First-principles data

a-In–Ga–Zn–O with cation ratio In:Ga:Zn = 1:3:6, O atom (of those within 4 Å) whose 1s level changes most at an O vacancy (charge +2)
functional: LAK on r²SCAN geometries
remark: such values missed their lab check; a learned potential made the glass; some sites aren't minima in HSE06; most sites include a lasting rearrangement of the glass
mean absolute ¹⁷O NQCC (C_Q) for the 3 sites with a first coordination shell of 1 Ga and 2 Zn: 4.09 MHz
mean absolute ¹⁷O NQCC (C_Q) for the 6 sites with a first coordination shell of 1 Ga and 3 Zn: 2.45 MHz
mean abs(C_Q) of ¹⁷O over 4 sites coordinated by 1 In, 1 Ga and 1 Zn: 4.36 MHz
mean abs(C_Q) of ¹⁷O over 7 sites coordinated by 1 In, 1 Ga and 2 Zn: 2.51 MHz
mean absolute ¹⁷O NQCC (C_Q) for the 3 sites with a first coordination shell of 1 In and 3 Zn: 2.07 MHz
mean abs(C_Q) of ¹⁷O over 3 sites coordinated by 4 Zn: 2.39 MHz

alpha-quartz SiO2 [P3221], boron atom occupying a silicon lattice site paired with a phosphorus atom occupying a silicon lattice site, spin state with total moment 0 μB for defect charge 0 and 1 μB for defect charge -1, metastable form of the defect at charge 0
functional: DD-r²SCAN + one-dimensional multiphonon theory with HSE06 coupling
remark: one charge is never the lowest (negative U); the carrier changes its orbital on the way; from an extrapolated curve; such values missed their lab check badly, and real capture can be far faster
direct multiphonon electron capture cross-section at room temperature, charge state 0: 3.4e-23 cm²

monoclinic ZrO2(-111) with a bridging hydroxyl coverage of 4.5 OH/nm², reaction O-Zr(NEtMe)3* + OH → O-Zr(NEtMe)2(OH)* + NEtMe (ligand's substitution by a radical; following O-H* + Zr(NEtMe)4 → O-Zr(NEtMe)3* + HNEtMe; the grafted Zr is bonded to two O of the surface), 1.33 nm² supercell
functional: r²SCAN+rVV10
d(Zr-O) of the new bond, product: 2.10 Å

monoclinic HfO2, lanthanum atom occupying a hafnium lattice site paired with a lutetium atom occupying a hafnium lattice site, charge -1, spin 1/2, about C1 symmetry, nucleus: O with 1 Hf at 2.07 Å, 1 O at 2.13 Å, 1 Lu at 2.14 Å and 1 La at 2.30 Å, with the most spin
functional: hybrid DFT (HSE06)
remark: this charge is never the stable one
l = 1 component of the spin population in the atom's PAW sphere: 0.466 electrons